According to r²SCAN, the Ru self-interstitial (Ruᵢ) in ruthenium silicide Ru₂Si (Pnma) (remark: not checked against measurements; its lowest form is Ru on Si's site plus Si interstitial; the path runs obliquely to this direction) has an activation volume of migration along the c axis of 1.4 Å^3, a ν* (Vineyard), ∥ c of 19 THz and an unstable-mode frequency (magnitude) at the saddle point for diffusion along [001] of 1.6 THz.
At the PBEsol on HSE06 geometries level, Zn incorporated on the Sn sublattice (Zn_Sn) in tetragonal rutile tin dioxide (charge -1, spin 1/2, about Cs symmetry, nucleus: Sn with 6 O at 2.02 to 2.09 Å, 4.82 Å from the atom with the most spin, mean of 2 alike) shows a site spin magnetisation (Voronoi-cell integration) of -0.001 electrons.
At the r2SCAN+rVV10 level, a bilayer of H-MoSeTe (Se-Mo-Te from the bottom) in AbA BaB stacking (anion positions in capital letters, lowest atomic plane first) (remark: not checked against measurements) shows a zone-center VBM energy with the top-side vacuum level set to zero of -4.321 eV, a layer-resolved VBM weight (layer 1, numbered bottom to top) of 84 %, a layer-resolved VBM weight (layer 2, numbered bottom to top) of 16 %, an EC(K) − E_vac,top of -3.574 eV, a layer-resolved CBM weight (layer 1, numbered bottom to top) of 0.00 % and a layer-resolved CBM weight (layer 2, numbered bottom to top) of 100 %.
At the rev-vdW-DF2 level, the band of the antisymmetric Si-N stretch of NH bonded to two Si (2 modes per cell) at the reacting site before the step N-H* + MoCl5 → N-MoCl4* + HCl on NH₂/NH-terminated β-Si₃N₄(0001) (6.0 NH₂ nm⁻², 6.0 NH nm⁻²) (1.5 nm² per periodic cell) shows an average length of the stretching bonds of 1.718 Å.
According to r²SCAN, Mn segregated at the Σ3 (111)[11̄0] symmetric tilt grain boundary in fcc Ir (areal solute density 1/0.77 nm⁻²) (remark: not checked against measurements) has a solute energy at the fracture surface, left in place after cleavage, relative to substitutional solution in bulk Ir (negative = segregates) of -0.21 eV.
According to CCSD(T)//ωB97X-D3(BJ), the gas-phase conversion of BCl₂NH₂ to BCl(NH₂)₂ via protonolysis by NH₃ with release of HCl (remark: the same calculation in ωB97M-V missed its lab check on activation energies) has a H(TS) − H(separated reactants) at 298 K on the singlet (S = 0) surface of 40.2 kJ mol⁻¹.
At the r²SCAN level, an O atom (bonded to 2 In, 1 Ga and 1 Zn; 2.87 Å from the defect) at an O vacancy with one H 2.3 Å away (charge -1; as H on metal; the missing O was bonded to 2 In and 2 Zn; the metals nearest to the vacant site are Zn at 1.6 Å, In at 1.8 Å, Zn at 1.9 Å, In at 2.3 Å and Ga at 3.4 Å) in InGaZnO₄ quenched into the amorphous state at 270 K ps⁻¹ (remark: not checked against measurements; a learned potential made the glass; it may ionize in a larger cell; metals trap two of the electrons, and in HSE06 such forms are almost never as stable as charge +1; without the cell's charged background, about 0.2 eV higher per unit of positive charge; with the core hole its sign may differ) shows an initial-state chemical shift of the O 1s binding energy from its mean in the defect-free film of 0.14 eV and an initial-state O 1s core-level shift (CLS) from the same atom's binding energy in the pristine structure of 0.06 eV.
According to r²SCAN, a Zn atom (bonded to 4 O; 3.99 Å from the defect) at interstitial H (charge -1; as a hydroxyl; nearest metals Zn at 2.4 Å, Zn at 2.5 Å, Zn at 2.6 Å, Zn at 2.8 Å and In at 3.3 Å) in amorphous In-Zn-O with In:Zn = 1:1 (remark: such values missed their lab check; a learned potential made the glass; it may ionize in a larger cell; metals trap two of the electrons, and in HSE06 such forms are almost never as stable as charge +1) has a QCC C_Q for Zn-67 of 36.2 MHz and an EFG tensor asymmetry of 0.36.
According to RPBE//r2SCAN+rVV10, the removal of one surface atom as GaF3(g) on GaN(101̄0) with one NH₂ on each top Ga and one H on each top N, after 6.1 NH₂ per nm² are replaced by F (0.99 nm² slab cell) (remark: not checked against measurements; an upper bound) has a lowest-energy removal cost among the sites examined, any ligands taken off the surface of 5.40 eV.
At the rev-vdW-DF2 level, an ordered monolayer of the carboxylic acid C12H22O2 (R-COOH → RCOO* + ½ H2, R = undec-10-enyl) on clean Rh(111) (coverage 4.6 molecules nm⁻², 2 per surface cell) (remark: this kind of calculation missed its lab check; such changes were mostly too negative) shows a work function change upon coating of -1.31 eV.
At the HSE06 (relaxed in HSE06) level, an interstitial O2 molecule in amorphous In-Ga oxide (In:Ga = 1:5) (at a site beside a void where it rests at charge 0 as a triplet O2 molecule, with O bonded to no metal, and O bonded to no metal, Fermi level at the conduction band minimum, against O2 gas) (remark: a learned potential made the glass; not checked against measurements, and a related check on crystals missed; without dispersion; one site in one model) shows a formation energy of the defect in the -1 charge state of -0.20 eV and a formation energy of the defect in the -2 charge state of -0.95 eV.
At the r²SCAN level, La incorporated on the Hf sublattice next to N incorporated on the O sublattice (La_Hf–N_O) in polar orthorhombic hafnium oxide (Pca2₁) (C1-symmetric defect at the 4-fold O site, q = 0) (remark: the structure may be metastable in r2SCAN) shows a length of the defect's N-O bond of 1.532 Å and a net μ_spin of 0 μB.
According to r2SCAN+rVV10, a C atom (bonded to H, O and C, and to O of the surface) of intact adsorbed butanal on hydroxylated monoclinic ZrO₂(1̄11) surface (4.5 bridging OH/nm²) (coverage = 0.75/nm2) (remark: a bond of the surface opens) has a length of the C–H bond of 1.10 Å, a length of the C–O bond of 1.36 Å, a bond distance R(C–C) of 1.52 Å, a C(adsorbate)-O(surface) bond distance of 1.49 Å and a height z (z = 0 at the top heavy atom of the adsorbate-free surface) of 1.3 Å.
According to r2SCAN+rVV10, SiH2(NHtBu)2 adsorbed on chlorinated rutile TiO2(110), with 2.6 terminal Cl and 2.6 bridging Cl per nm² (molecular adsorption, coverage 0.44 nm⁻²) (remark: at best metastable, as a reacted form is lower in r2SCAN+rVV10; a bond of the surface opens) has a d_min(H_ads-Ti_surf) of 2.04 Å, a largest-magnitude change in Si-H bond length on adsorption (signed) of 0.054 Å, a largest-magnitude change in Si-N bond length on adsorption (signed) of -0.032 Å and a largest-magnitude change in C-N bond length on adsorption (signed) of 0.010 Å.
At the G0W0@r2SCAN + r2SCAN relaxation energies level, Ag on Zr's site in PbZrO3 (Pbam) (remark: less sure for a partly filled d or f shell; the carriers may be the host's own; a charge may not be stable; the host's gap is unsure; not converged with the cell's size; not checked against measurements) shows an ε(+/0) − Ev of 0.43 eV.
According to HISS, interstitial C near the interface of Al2O3 on 4H-SiC(0001) (3.1 Å into the amorphous Al2O3 from interface 1, the Si face, (0001), of 4H-SiC against Al2O3, bonded to 1 Al + 2 O at charge +2, bonded to 4 Al at charge -4) (remark: one site in one model; a metastable level in HSE06; includes a wider rearrangement of the stack; its depth differs with its charge; the same calculation in HSE06 missed its lab check) has a (-1/-2) charge transition level above the VBM of 4H-SiC of 2.43 eV.